First-principles data

Q: What does vdW-DF-cx give for a Re-on-In substitution (Re_In) (site 1 of 2) in epsilon-InSe (space group #187) (6.25% Re) (remark: doubtful)?
A: The net spin magnetic moment per cell is 0.001 μ_B and the maximum spin magnetic moment on a single atom is 0.001 μ_B.

Q: What does r²SCAN give for an Y-on-Cr substitution (Y_Cr) in hexagonal CrSi₂ (1 in 9)?
A: The net spin magnetic moment per cell is 1.034 μ_B and the maximum spin magnetic moment on a single atom is 0.262 μ_B.

Q: What does GGA-PBEsol give for a Fe-on-Mn substitution (Fe_Mn) in B2 PdMn (1 in 16) (remark: doubtful)?
A: The net spin magnetic moment per cell is 0.910 μ_B.

Q: What does GGA-PBEsol give for a neutral Li interstitial in NaLaTi2O6 (space group Pmn21) (40-atom cell) (remark: doubtful)?
A: The net spin magnetic moment per cell is 0.324 μ_B and the maximum spin magnetic moment on a single atom is 0.039 μ_B.